Computed values

According to HSEsol, tetragonal MgP₂Zn₂ (P4₂/nmc) has a magnetic moment of 0.00 μB per atom.
At the DFT-PBEsol level, Ti2NiP2 (P21/m) shows a magnetic moment of 0.00 μB per atom.
At the DFT-r2SCAN level, Ca2MgZn3 (P4132) shows a magnetic moment of 0.00 μB per atom.
According to r2SCAN+rVV10, hexagonal Ge₂Hf₄Te₃ (P6₃/mmc) has a magnetic moment of 0.00 μB per atom.